{"formula": "AuBiTe (gold bismuth telluride)", "sg": "P2₁3", "case": "(001) slab, 10.3 Å film", "xc": "HSE12s", "computed E_g^dir [eV]": 0.335}
{"formula": "EuRu₂Si₂ (europium ruthenium silicide)", "sg": "I4/mmm", "xc": "PBEsol+SOC", "D(E) averaged from about 0.4 eV below to about 0.4 eV above E_F [states/eV per atom]": 1.512, "largest on-site spin moment [μB]": 6.369, "largest single-atom μ_orb (magnitude) [μB]": 0.540}